An O atom (bonded to 1 In and 1 Ga; 3.94 Å from the defect) at interstitial H (charge -1; as a hydroxyl; nearest metals Zn at 2.5 Å, Ga at 2.7 Å, Ga at 2.8 Å, Zn at 2.8 Å and In at 2.9 Å) in non-crystalline InGaZnO$_{4}$ formed by cooling at 3 kelvin per picosecond was studied in LAK on r2SCAN geometries (remark: such values missed their lab check; a learned potential made the glass; metals trap two of the electrons, and in HSE06 such forms are almost never as stable as charge +1; the sign means little, as η is near 1), where its ¹⁷O quadrupole coupling constant (C_Q) equals 4.73 MHz.